* ordered CdS0.6Se0.2Te0.2 (space group R3m): AM05+U calculated bandgap 0.0 eV
* BaCu2O2 (space group I4_1/amd): DSH+SOC calculated bandgap 3.4 eV